Computed values

compound & case & method & remark & ⁷¹Ga C_Q [MHz] \\
\hline
a-InGaZnO4 & Ga atom (bonded to 4 O; 3.35 Å from the defect) at an O vacancy (charge +2; the missing O was bonded to 1 Ga and 2 Zn; nearest metals Zn at 2.3 Å, Zn at 3.0 Å, Ga at 3.4 Å, Zn at 3.5 Å and Ga at 3.6 Å) & HSE06 on r²SCAN geometries & such values missed their lab check; a learned potential made the glass; includes a lasting rearrangement of the glass & 8.7 \\